DFT results

[HSE06-D3(BJ)//r²SCAN+rVV10 with a ωB97M-V cluster correction] α-cristobalite SiO2(101) with 4.9 Cl per nm², etch step (*O)SiCl3 + HCl(g) + H2O(g) → *OH + H2O(g) + SiCl4(g) (HCl breaking the last Si-O back bond, with H2O as the proton's relay; once the site has reacted with 2 HCl), 1.63 nm² cell (remark: r2SCAN+rVV10 missed its lab check on barriers): activation barrier (from the adsorbed state) = 1.64 eV, transition-state energy (relative to the separated reactants) = 1.05 eV, reverse barrier (from the adsorbed products) = 1.66 eV, overall barrier (largest rise from any state to a later one, desorption included) = 1.64 eV